A complex of silicon replacing zirconium and an oxygen-site vacancy in m-zirconia (charge +1, spin 1/2, on the O site with 3 Zr at a mean 2.09 Å, about C1 symmetry, nucleus: Zr with 6 O at 2.03 to 2.29 Å, with the most spin) was studied in r2SCAN on HSE06 geometries (remark: hardly checked against measurements for such a metal; this charge is never the stable one; the orbital term is left out, and may be large; the isotropic part lacks core polarization; in a test radical the isotropic part was over 25% off the all-electron value), where its axial ⁹¹Zr hyperfine coupling b (A∥ = a + 2b) equals -15.2 MHz.
A complex of nitrogen replacing oxygen and an oxygen-site vacancy in zircon (ZrSiO4) (charge 0, spin 1/2, about Cs symmetry, nucleus: Zr with 6 O at 2.07 to 2.27 Å and 1 N at 2.12 Å, 3.06 Å from the atom with the most spin) was studied in PBEsol on HSE06 geometries (remark: this charge is never the stable one; the isotropic part lacks core polarization), where its axial ⁹¹Zr hyperfine coupling b (A∥ = a + 2b) equals -2.38 MHz.